Task: estimate the r²SCAN result for an O atom (bonded to 2 Ga and 1 Zn; 2.76 Å from the defect) at interstitial H (charge +1; as a hydroxyl; nearest metals Ga at 2.4 Å, Zn at 2.4 Å, Ga at 2.6 Å, Ga at 3.1 Å and Ga at 3.2 Å) in amorphous Ga-Zn mixed oxide with a molar Ga-to-Zn ratio of 5:1 (remark: not checked against measurements; a learned potential made the glass; without the cell's charged background, about 0.2 eV higher per unit of positive charge; with the core hole its sign may differ).
Answer: initial-state contribution to the O 1s binding energy shift from the average over O atoms in the defect-free film 0.15 eV and initial-state ΔBE(O 1s) vs. the same atom without the defect 0.31 eV

Q: What does HSE06 ΔSCF on r2SCAN+rVV10 geometries give for an O atom (in Cl3H2MoO2; bonded to H and Mo; donating an H bond to O; one of 2 alike) of the adsorbed product of the step O-MoOCl3* + H2O → O-MoCl3(OH)2* (earlier: MoOCl4 binds at O-H and loses Cl as HCl) on low-cristobalite SiO₂ (101) facet terminated by single silanols at 4.9/nm² (coverage 0.61 per nm²) (remark: its lab check passed, but had no case like this; the product may have lower forms)?
A: The O 1s core ionization energy (relative to the vacuum level of the surface with no adsorbate, calibrated using one experimental peak) is 537.95 eV and the O 1s binding energy shift relative to the substrate peak is -0.01 eV.

Task: estimate the RPBE ΔSCF on r2SCAN+rVV10 geometries result for a surface Cu atom (bonded to 9 Cu, and to Mo of the adsorbate; 0.1 Å below the adsorbate-free surface's top heavy atom; one of 2 alike) beside the adsorbed product of the step MoO2Cl* → MoO2* + Cl* (earlier: MoO2Cl2 dissociates at its bond to Cl) on bare Cu(111) slab (coverage 1.14 per nm²) (remark: its lab check passed, but had no case like this; the product may have lower forms).
Answer: EB(Cu 2p3/2) (EF = 0, calibrated to one experimental line) 932.95 eV and Cu 2p3/2 binding energy shift relative to the substrate peak 0.14 eV

Q: What does rev-vdW-DF2 give for the surface reaction CH₃N(CH)CH₂_ads → CH₃NCH_ads + CH₂_ads at the Al/Ir-terminated (110) surface of IrAl (remark: not checked against measurements)?
A: The energy change of the surface reaction, each species adsorbed on its own is 0.32 eV.

Q: What does ωB97M-V//ωB97X-D3(BJ) give for the gas-phase dissociative electron attachment e⁻ + Mo(NtBu)F2 → MoF2 + NtBu⁻ (remark: not checked against measurements)?
A: The thermodynamic threshold (T = 0 K) is 4.50 eV.

Task: estimate the dielectric-dependent r2SCAN hybrid on r2SCAN geometries result for the Frank partial bounding an intrinsic stacking fault in BP (F4̄3m) (Burgers vector 1/3⟨111⟩, line along ⟨110⟩, fault plane (111), lowest core structure found, dipole array with cores 13 Å apart) (remark: not checked against measurements; a split core, whose energy depends on the cell).
Answer: total energy per unit length of dislocation line, E_core + Eel + ESF, B/P core average 1.891 eV/Å

Task: estimate the RPBE result for Al at the Σ13 symmetric tilt grain boundary of bcc Mo with boundary plane (431) and tilt axis [1̄11] (one solute atom per 1.01 nm²) (remark: only its sign in r2SCAN was checked against measurements).
Answer: free-surface minus interface segregation energy per solute atom (Rice-Wang, negative = embrittling), with the most stable site on either fracture surface -0.76 eV

Task: estimate the rev-vdW-DF2 result for Si adsorbed on Al-terminated Al₃Ta(110) (1.4 Si atoms/nm², most stable site) (remark: metastable, as a structure with a displaced host atom lies lower).
Answer: smallest of the three silicon vibration frequencies in the rigid-lattice approximation 58 cm^-1, Si local vibrational mode (LVM) frequency, middle of three, host frozen 202 cm^-1 and Si vibrational frequency (highest of three modes, frozen lattice) 263 cm^-1

Task: estimate the HSE06 result for an adatom of O on free-standing monolayer ZrNCl (β) (remark: one charge is never the lowest in HSE06 (negative U); a charge is only barely stable; such values missed their lab check).
Answer: (1-/2-) level relative to the valence band maximum 2.79 eV, (1-/2-) level's depth below the conduction band minimum 0.10 eV and ε(-1/-2) vs. vacuum -4.64 eV

Q: What does ωB97M-V//ωB97X-D3(BJ) give for gas-phase elimination of the OH⁻ anion from InF(OH)₂⁻ to leave InF(OH) (remark: not checked against measurements)?
A: The dissociation energy D_0 is 3.41 eV.

Q: What does transition-state theory on r2SCAN+rVV10 give for the reaction [C4H9O3P]H* + Ru(EtCp)2 → [C4H9O3P]Ru(EtCp)* + EtCpH (Ru(EtCp)2 = bis(ethylcyclopentadienyl)ruthenium) at a full inhibitor layer of butylphosphonic acid (bound by BuPO3H2 → PC4H10O3* + ½ H2; 5.6 per nm²), less one molecule per cell, on bare TiN(100) (1.78 nm² cell, gas at 10 Pa) (remark: not checked against measurements; from a constrained structure, not a true saddle; with estimated vibrations)?
A: The Arrhenius activation energy Ea with the adsorbed state as initial state, T = 250 °C is 6.60 eV, the lg(A/s⁻¹) for the forward reaction of the adsorbed reactant, T = 250 °C is 13.5, the log10 of the first-order rate constant for reaction of the adsorbed species, in s⁻¹, at 250 °C is -50.1 and the log10 of the reactive sticking probability at 250 °C is -63.4.

Q: What does optB88-vdW//r2SCAN+rVV10 give for HfCl4 adsorbed on a full inhibitor layer of 2,2,6,6-tetramethyl-3,5-heptanedione (enol) (bound by Hthd + OH* → C11H19O2* + H2O; 1.7 per nm²) on amorphous HfO₂ with 6.7×10¹⁴ OH/cm² (1.19 nm² cell) (remark: not checked against measurements; one patch of a glass that a learned potential made)?
A: The E_ads of the molecule (negative = bound) is -0.59 eV.